DFT results

- beta-Ga2O3 in C2/m, interstitial Co: DD-RSH-CAM (remark: a lower state may be missing; this method missed its lab check on levels) 0–0 transition energy for electron capture starting from charge state +3 3.39 eV, Franck–Condon shift for electron capture at charge +3 1.09 eV, luminescence band maximum for radiative capture of an electron by the defect with charge +3 2.30 eV, PL FWHM (300 K, electron capture, initial charge +3) 0.71 eV
- F-loss channel forming SiF2(OAc)⁻ in DEA to gaseous SiF3(OAc): r2SCAN-D4//ωB97X-D3(BJ) (remark: not checked against measurements) 0 K thermochemical limit for the reaction 4.58 eV